{"formula": "CdZn3O4", "sg": "Cm", "xc": "PBEsol", "heat of formation [eV atom⁻¹]": -1.32}
{"formula": "alpha-SnO", "sg": "P4/nmm", "xc": "SevenNet-0 (machine-learned potential)", "remark": "doubtful: it includes the strain energy of another functional's geometry", "heat of formation [eV atom⁻¹]": -1.32, "measured": "formation enthalpy -286 kJ/mol (298 K)"}